Within rev-vdW-DF2, Ru(CH3)Cl3 adsorbed on Ru(0001) is found to have a d_min(Ru_ads-Ru_surf) of 2.43 Å, a minimum adsorbate–surface C–Ru distance of 2.35 Å, a minimum adsorbate–surface H–Ru distance of 1.85 Å, a minimum adsorbate–surface Cl–Ru distance of 2.40 Å, a ruthenium–carbon bond length in the adsorbate of 2.06 Å and a maximum C-H bond length within the adsorbate of 1.20 Å.
(2,4-dimethylpentadienyl)(ethylcyclopentadienyl)ruthenium adsorbed on bare RuAl(110) (molecular adsorption, coverage 1.00 nm⁻²) was studied in r²SCAN+rVV10 (remark: partly dissociated, with a bond stretched by over 18%), where its shortest bond from adsorbed Ru to substrate Ru equals 2.75 Å, its shortest Ru-Al bond length between adsorbate and surface equals 2.57 Å, its shortest C-Ru bond length between adsorbate and surface equals 2.16 Å, its shortest H-Ru bond length between adsorbate and surface equals 1.81 Å, its largest Ru-C bond length change upon adsorption equals 0.882 Å and its largest C-H bond length change upon adsorption equals 0.104 Å.